Computed values

Calculations on interstitial H in amorphous In-W oxide (In:W = 5:1) (mean over sites, Fermi level at the conduction band minimum, against ½H2) with HISS (remark: a learned potential made the glass; not checked against measurements; single trapped electrons weren't searched, and may be lower in hybrids) yield a ΔEf (charge +1) of -0.30 eV, a ΔEf (charge -1) of -0.08 eV and a formation energy E_form at net charge -1, using only hydride-type structures at net charge -1 of 0.61 eV.